First-principles data

compound; space group; case; functional; substitution energy [eV]
MgHfSi2O7; C2; B-on-Si substitution (BSi), 1 in 6; GGA-PBE; 3.92
cubic Laves phase ZrV2; -; Ru-on-vanadium substitution (Ru_V), 1 in 16; SevenNet-0 (machine-learned potential); -2.02